Relaxed structures from a DFT study of H at the Σ5 (001) twist grain boundary in fcc Ir

They can include metastable forms and reference structures, such as a clean host or a free molecule. Learned potentials proposed many of the starting structures, and made any amorphous part.

A bicrystal and its third vector (HIr140), relaxed in r2SCAN:
141
Lattice="6.0794 6.0794 0.0009 -6.0794 6.0794 -0.0017 -1.2169 -2.4348 27.4653" pbc="T T T"
Ir 0.001 0 0.862
Ir 0.002 6.08 0.862
Ir -1.227 2.444 1.17
Ir 1.234 3.633 1.171
Ir -2.442 4.848 1.171
Ir 3.637 4.847 1.171
Ir -3.632 7.309 1.168
Ir 2.448 7.309 1.17
Ir -1.228 8.523 1.17
Ir 1.234 9.713 1.171
Ir 0.608 1.811 3.002
Ir -3.036 3.038 3.038
Ir 3.043 3.038 3.039
Ir -0.602 4.268 3.001
Ir -4.264 5.473 3.001
Ir 1.816 5.474 3.002
Ir -1.809 6.684 2.999
Ir 4.271 6.684 3.001
Ir 0.609 7.89 3.002
Ir -0.602 10.347 3.001
Ir 0.004 -0.001 4.941
Ir -1.201 2.434 4.938
Ir 1.208 3.643 4.938
Ir -2.43 4.874 4.937
Ir 3.648 4.873 4.938
Ir 0.004 6.078 4.941
Ir -3.641 7.282 4.936
Ir 2.439 7.284 4.938
Ir -1.202 8.512 4.936
Ir 1.208 9.724 4.937
Ir 0.628 1.818 6.862
Ir -3.035 3.04 6.861
Ir 3.044 3.036 6.861
Ir -0.619 4.258 6.861
Ir -4.255 5.456 6.862
Ir 1.824 5.455 6.862
Ir -1.816 6.699 6.861
Ir 4.264 6.7 6.862
Ir 0.628 7.898 6.861
Ir -0.619 10.337 6.859
Ir 0.006 -0.003 8.786
Ir -1.199 2.434 8.786
Ir 1.209 3.642 8.787
Ir -2.431 4.873 8.789
Ir 3.65 4.869 8.781
Ir 0.003 6.078 8.786
Ir -3.64 7.282 8.788
Ir 2.439 7.286 8.781
Ir -1.199 8.512 8.784
Ir 1.209 9.723 8.786
Ir -1.813 0.593 10.707
Ir 0.612 1.805 10.718
Ir -3.042 3.038 10.682
Ir 3.053 3.038 10.683
Ir -0.602 4.27 10.717
Ir -4.264 5.472 10.727
Ir 1.823 5.482 10.709
Ir -1.806 6.682 10.726
Ir 0.609 7.889 10.726
Ir -0.599 10.344 10.724
Ir -1.262 2.418 12.529
Ir 1.273 3.658 12.531
Ir -4.845 3.633 12.561
Ir -2.44 4.845 12.564
Ir 3.644 4.851 12.561
Ir -3.628 7.31 12.561
Ir 2.447 7.303 12.559
Ir -1.224 8.522 12.559
Ir 0.01 -0.01 12.878
Ir 0.005 6.081 12.878
H 0.01 3.028 13.736
Ir -3.038 3.038 14.598
Ir 3.053 3.033 14.599
Ir -0.616 1.767 14.939
Ir -5.475 4.265 14.907
Ir 0.629 4.304 14.939
Ir -1.797 5.482 14.904
Ir 4.276 5.477 14.909
Ir -4.268 6.671 14.901
Ir 1.818 6.676 14.907
Ir -0.591 7.886 14.908
Ir 1.241 2.425 16.75
Ir -1.224 3.646 16.746
Ir -3.643 4.848 16.738
Ir -2.426 7.302 16.738
Ir 1.236 8.508 16.742
Ir -1.219 9.722 16.739
Ir 0.009 -0.008 16.791
Ir -2.436 1.215 16.759
Ir 2.446 4.855 16.759
Ir 0.009 6.086 16.791
Ir -1.826 -0.608 18.687
Ir -0.598 1.831 18.682
Ir -3.035 3.038 18.675
Ir 3.046 3.035 18.676
Ir -5.467 4.24 18.682
Ir 0.611 4.24 18.682
Ir -1.83 5.472 18.678
Ir -4.237 6.68 18.686
Ir 1.839 6.681 18.696
Ir -0.599 7.911 18.684
Ir 0.01 -0.01 20.615
Ir -2.418 1.222 20.607
Ir -4.864 2.419 20.608
Ir 1.216 2.42 20.607
Ir -1.211 3.652 20.599
Ir -3.641 4.86 20.605
Ir 2.438 4.86 20.608
Ir 0.006 6.069 20.615
Ir -2.418 7.301 20.605
Ir -1.21 9.732 20.6
Ir -1.814 -0.599 22.531
Ir -0.603 1.811 22.53
Ir -3.045 3.04 22.523
Ir 3.034 3.04 22.524
Ir -5.451 4.249 22.53
Ir 0.626 4.249 22.531
Ir -1.815 5.479 22.53
Ir -4.247 6.685 22.535
Ir 1.831 6.684 22.536
Ir -0.604 7.89 22.532
Ir -1.211 3.642 24.425
Ir -1.212 9.722 24.424
Ir 0.018 -0.002 24.471
Ir -2.439 1.214 24.467
Ir -4.856 2.42 24.468
Ir 1.224 2.42 24.469
Ir -3.639 4.872 24.468
Ir 2.44 4.872 24.468
Ir 0.018 6.077 24.472
Ir -2.439 7.293 24.467
Ir -1.806 -0.626 26.297
Ir -0.613 1.836 26.298
Ir -3.016 3.049 26.301
Ir 3.063 3.049 26.302
Ir -5.483 4.24 26.297
Ir 0.596 4.24 26.299
Ir -1.806 5.454 26.296
Ir -0.613 7.916 26.298
Ir -4.25 6.684 26.598
Ir 1.829 6.684 26.6

A bicrystal and its third vector (HIr70), relaxed in r2SCAN:
71
Lattice="6.0794 0 0.0014 0 6.0794 -0.0005 -1.2164 -2.4353 27.492" pbc="T T T"
Ir 0.002 0.002 0.862
Ir 2.447 1.232 1.171
Ir 4.852 2.447 1.172
Ir 1.234 3.636 1.173
Ir 3.637 4.851 1.172
Ir 4.27 0.608 3.002
Ir 0.608 1.814 3.003
Ir 3.043 3.041 3.04
Ir 5.477 4.271 3.004
Ir 1.815 5.477 3.003
Ir 0.003 0.003 4.942
Ir 2.438 1.207 4.939
Ir 4.877 2.436 4.939
Ir 1.208 3.647 4.938
Ir 3.648 4.877 4.939
Ir 4.264 0.624 6.865
Ir 0.628 1.821 6.862
Ir 3.043 3.042 6.862
Ir 5.459 4.261 6.862
Ir 1.823 5.459 6.864
Ir 0.004 0.001 8.79
Ir 2.438 1.209 8.786
Ir 4.881 2.437 8.788
Ir 1.208 3.646 8.788
Ir 3.649 4.873 8.786
Ir 1.821 -0.595 10.717
Ir 4.266 0.596 10.716
Ir 0.611 1.809 10.723
Ir 3.045 3.041 10.683
Ir 5.478 4.272 10.723
Ir 4.818 2.42 12.541
Ir 1.271 3.662 12.54
Ir 2.447 1.229 12.571
Ir 3.643 4.853 12.573
Ir 0.007 -0.002 12.897
H 0.01 3.028 13.75
Ir 3.048 3.035 14.61
Ir 4.28 -0.604 14.927
Ir 1.818 0.594 14.923
Ir -0.615 1.768 14.957
Ir 0.631 4.301 14.958
Ir 2.447 -1.227 16.781
Ir 0.01 -0.003 16.82
Ir 3.645 1.214 16.781
Ir 1.241 2.425 16.774
Ir 4.858 3.643 16.772
Ir 4.254 -0.61 18.712
Ir 1.841 0.6 18.72
Ir -0.597 1.83 18.711
Ir 3.047 3.034 18.7
Ir 0.613 4.238 18.71
Ir 2.44 -1.222 20.634
Ir 0.01 -0.012 20.643
Ir 3.663 1.22 20.634
Ir 1.217 2.417 20.636
Ir 4.87 3.651 20.629
Ir 0.629 -1.833 22.559
Ir 4.266 -0.602 22.559
Ir 1.833 0.603 22.564
Ir -0.602 1.808 22.559
Ir 3.036 3.038 22.552
Ir 2.441 -1.21 24.497
Ir 0.019 -0.004 24.5
Ir 3.642 1.212 24.496
Ir 1.225 2.418 24.496
Ir 4.869 3.64 24.453
Ir 0.597 -1.841 26.327
Ir 4.274 -0.628 26.326
Ir -0.612 1.834 26.326
Ir 3.065 3.047 26.329
Ir 1.83 0.603 26.627
